r2SCAN meta-GGA predicts that Rh (fcc) sigma-9 (114)[1-10] symmetric tilt boundary containing Ge (Rh substitutional site, 0.7 Å off the boundary plane, 1 solute/1.23 nm²) (remark: this method missed its lab check) has a segregation energy from a substitutional site in bulk Rh (negative if bound) of -0.36 eV.

r2SCAN meta-GGA gives W segregated to the coincidence interface between Rh(111) and N-terminated wurtzite AlN(000-1) (substituting on the most compressed Rh site, one solute atom per 0.75 nm², matched at 4:3 surface cells, rotated by 30°, AlN strained by -0.1% and -0.1%) (remark: not checked against measurements; an idealized interface, with no sites tried inside the AlN) a segregation energy from a substitutional site in bulk Rh (negative if bound) of 0.16 eV.